Computed values

| Compound | Case | Method | Remark | Result |
|---|---|---|---|---|
| vacuum-separated HfO2 (110) slab containing 10 cation planes and constructed from the non-centrosymmetric orthorhombic structure (space group Pca2_1) | polar along c, both faces bare | one-shot HSE06 on r2SCAN+rVV10 orbitals and geometries | not checked against measurements; the k-mesh can miss a band edge | ionization energy averaged over both surfaces 6.60 eV; mean of the top- and bottom-surface EAs 1.38 eV; theoretical E_gap (counting any surface states) 5.22 eV |
| vacuum-separated Hf0.5Zr0.5O2 (011) slab containing 4 cation planes and constructed from the non-centrosymmetric orthorhombic structure (space group Pca2_1) | polar axis c, Hf and Zr in alternate planes, 1×2 cell, with 1 × (O²⁻ added on the positive face and O²⁻ taken off on the negative face) per 75 Å² cell, faces named by its polarization as cut | HSE06 on r2SCAN+rVV10 geometries | not checked against measurements; the film left that phase as it relaxed, and what it became depends on the search; the k-mesh can miss a band edge | ionisation energy of the positively polarised face 7.31 eV; ionization energy of the negative polar surface 6.51 eV; electron affinity E_vac − EC on the side with positive bound polarization charge 2.42 eV; electron affinity of the negative polar surface 1.62 eV; theoretical E_gap (counting any surface states) 4.89 eV |
| free-standing ZrO2 slab (parent phase: monoclinic P21/c, orientation: (-111), cation layers: 5) | NH groups replacing surface oxygen one for one, 4 per 44 Å² on each face | one-shot HSE06 on r2SCAN+rVV10 orbitals and geometries | not checked against measurements; sensitive to the arrangement of H; the k-mesh can miss a band edge | ionization energy averaged over both surfaces 5.45 eV; mean of the top- and bottom-surface EAs 0.81 eV; theoretical E_gap (counting any surface states) 4.64 eV |